First-principles data

Q: What does r2SCAN+rVV10 give for orthorhombic Mn₂TeCl₂ in Ibam?
A: The density is 3.69 g/cm³, the energy above competing phases is 91 meV/atom and the cohesive energy is 3.54 eV/atom.

Q: What does r2SCAN+U give for orthorhombic NiAlTaO₆ in Pbcn?
A: The density is 6.66 g/cm³ and the energy above competing phases is 87 meV/atom.

Q: What does GGA-PBEsol give for cubic TiFe₂ in Fd3̄m?
A: The density is 7.26 g/cm³, the energy above competing phases is 13 meV/atom and the states at Fermi level is 1.57 per eV per atom.

Q: What does r2SCAN+U give for orthorhombic KFeO(CO₃) in Pnma?
A: The density is 3.21 g/cm³.

Task: estimate the r2SCAN+rVV10 result for Sn3NbTe5 in P-1.
Answer: density 6.63 g/cm³, energy above competing phases 28 meV/atom, cohesive energy 3.64 eV/atom and states at Fermi level 0.28 per eV per atom

Q: What does r2SCAN+U give for tetragonal OsVO₄ in I4₁md?
A: The density is 8.16 g/cm³.

Q: What does r²SCAN give for tetragonal Zr₂SiO₆ in P4₂/mnm?
A: The density is 5.14 g/cm³, the energy above competing phases is 223 meV/atom and the cohesive energy is 6.98 eV/atom.

Q: What does r²SCAN give for orthorhombic PtBe₂B₂ in Pmmn?
A: The density is 8.78 g/cm³, the cohesive energy is 5.19 eV/atom and the states at Fermi level is 0.01 per eV per atom.

Q: What does r²SCAN give for LaAlSi in I41md?
A: The density is 4.67 g/cm³, the energy above competing phases is -56 meV/atom, the cohesive energy is 4.81 eV/atom and the states at Fermi level is 0.11 per eV per atom.

Task: estimate the r2SCAN+U result for NiTeO3 in R-3.
Answer: density 5.12 g/cm³ and energy above competing phases 18 meV/atom

Q: What does r2SCAN+U+rVV10 give for monoclinic Bi₂CuCoO₆ in P2₁/c?
A: The density is 8.52 g/cm³ and the energy above competing phases is 36 meV/atom.

Task: estimate the r²SCAN result for orthorhombic Mo₂Mn₂ZnAl₂B₂ in Cmmm.
Answer: density 6.61 g/cm³, energy above competing phases 52 meV/atom, cohesive energy 4.65 eV/atom and states at Fermi level 0.24 per eV per atom